Simulation summary

DFT-r2SCAN gives a Zn_Mg center in Mg2ScPd2 (P-3m1, #164) (1 in every 12 substituted) an a-axis length of 4.514 angstrom, a cell length c of 5.462 angstrom, an average distance from the dopant site to its 11 nearest neighbors of 2.934 angstrom and a per-atom volume change ΔV/V0 of -0.986 %.